Computed values

NiInSn (#139), using the NiAuSn cell parameters by DFT-r2SCAN => mean distance to the closest neighbouring atom 2.645 angstrom, mean In-site bond distance (CN = 9) 2.780 angstrom